Calculated properties

InBaSr₂ (P4mm) by r2SCAN meta-GGA (remark: without LO-TO splitting) => ω_max(Γ) 101 cm-1
Nb₂Ti₂SeS (Imma), +3.38% shear deformation between [010] and [001] by r2SCAN+D3(BJ) (remark: without LO-TO splitting) => ω_max(Γ) 334 cm-1